DFT results

Q: What does r²SCAN give for sodium actinium cadmium oxide (NaAc3CdO6) in R-3c?
A: The bulk modulus is 116 GPa.

Q: What does r²SCAN give for Ca6Sc2O9 in P-31m?
A: The bulk modulus is 118 GPa.

Q: What does r²SCAN give for Cs2Zr7Ta2C6Bi4 in P-1?
A: The bulk modulus is 47 GPa.

Task: estimate the r²SCAN result for cobalt gallium boride (Co2GaB2) in Immm.
Answer: bulk modulus 195 GPa

Task: estimate the r²SCAN result for uranium zirconium carbide (UZrC2) in R-3m.
Answer: bulk modulus 167 GPa

Q: What does r2SCAN+rVV10 give for Li3SbSe4 in Pmn2_1?
A: The bulk modulus is 27 GPa.

Q: What does r²SCAN give for CoGa3 intermetallic in Cmmm?
A: The bulk modulus is 109 GPa.

Task: estimate the r²SCAN result for manganese phosphide (Mn3P) in I-4.
Answer: bulk modulus 76 GPa

Task: estimate the r²SCAN result for iridium platinum antimonide (IrPt3Sb4) in P-3m1.
Answer: bulk modulus 145 GPa

Q: What does r²SCAN give for TiMnIr2 in Fm-3m?
A: The bulk modulus is 234 GPa.

Task: estimate the r2SCAN+rVV10 result for silver tantalum sulfide (AgTaS3) in Cmcm.
Answer: bulk modulus 98 GPa

Task: estimate the r²SCAN result for NiPd in R-3m.
Answer: bulk modulus 193 GPa

Q: What does r2SCAN+rVV10 give for Sr6Bi3O in Cmc21?
A: The bulk modulus is 27 GPa.

Q: What does r2SCAN+rVV10 give for KNaBaO2 in P21/m?
A: The bulk modulus is 49 GPa.

Task: estimate the r2SCAN+rVV10 result for GaHf8CsSi5Te2 in Amm2.
Answer: bulk modulus 95 GPa

Q: What does r²SCAN give for YIn5B6O18 in P-3?
A: The bulk modulus is 169 GPa.